PET-MAD-S 1.6 (machine-learned potential) gives ordered CdSe₀.₅Te₀.₅ [P4̄m2] (+3% biaxial strain in the (001) plane, other dimensions held) a strain energy per atom of 14.71 meV per atom and an avg. in-plane stress (+ = tension) of 2.313 GPa.